Within r2SCAN+rVV10, LaTeCl (P4/nmm, no. 129) is found to have a root-mean-square displacement of La along one axis at 0 K of 0.037 Å, a root-mean-square displacement of Te along one axis at 0 K of 0.039 Å and a root-mean-square displacement of Cl along one axis at 0 K of 0.054 Å.
Within r2SCAN+U, Sr6YFe(BO3)6 (R-3, no. 148) (600 K) is found to have a lattice thermal conductivity of 1.2 W m-1 K-1, an isotopically pure lattice thermal conductivity of 1.2 W m-1 K-1, a lattice thermal conductivity at a crystallite size of 100 nm of 1.2 W m-1 K-1, a phonon thermal diffusivity of 0.42 mm²/s, a CV/V of 2.91 MJ/(m³ K) and a heat-capacity-weighted anharmonic phonon linewidth as a percentage of frequency of 6.0.
In4As3P (P-43m, no. 215) (600 K) was studied in r2SCAN+rVV10, where its wavenumber below which vibrational modes carry 50% of the heat current equals 33 cm^-1 and its wavenumber below which vibrational modes carry 90% of the heat current equals 69 cm^-1.
3R-tungsten disulfide was studied in r²SCAN, where its rms displacement of S along one axis at 0 K equals 4.3 pm, its rms displacement of S along one axis at 300 K equals 7.2 pm, its rms displacement of W along one axis at 0 K equals 2.7 pm and its rms displacement of W along one axis at 300 K equals 6.1 pm.
Within HSE06 with spin–orbit coupling, Ag2HgSiS4 (I-42m) is found to have a thermopower of the undoped material at 900 K assuming DOS-proportional scattering of -834 uV/K.
Sr4Ti3IrO12 (P4/m, no. 83) was studied in r²SCAN, where its phonon band center equals 322 cm^-1, its equivalent Debye temperature for the first phonon frequency moment equals 618 K, its width of the widest forbidden frequency range between phonon bands equals 43 cm^-1, its E_ZPE equals 59.9 meV atom⁻¹ and its cv at 298 K equals 0.453 kJ/(kg K).
Negative charge carriers (e⁻) in Na3BiO(OH)4·2H2O (P-1, no. 2) was studied in HSE06 with spin–orbit coupling, where its maximum S²σ/τ at 300 K equals 6.1 ×10¹⁰ W/(m K² s), its maximum S²σ/τ at 600 K equals 7.6 ×10¹⁰ W/(m K² s) and its maximum S²σ/τ at 900 K equals 7.1 ×10¹⁰ W/(m K² s).
PrBS3 (Pna2_1, no. 33) was studied in r²SCAN, where its max. phonon frequency equals 891 cm^-1, its highest zone-centre LO frequency equals 891 cm^-1, its phonon band center equals 297 cm^-1, its equivalent Debye temperature for the first phonon frequency moment equals 569 K, its width of the widest forbidden frequency range between phonon bands equals 351 cm^-1 and its E_ZPE equals 55.2 meV atom⁻¹.